First-principles data

## Ce-doped tetragonal Hf0.5Zr0.5O2 (P42/nmc) with 3.12% of the cation sites substituted, stress-free, one quasi-random Zr16Hf15CeO64 cell
r2SCAN+rVV10 results
effective coordination number of O: 3.3
mean bond length of O: 2.153 Å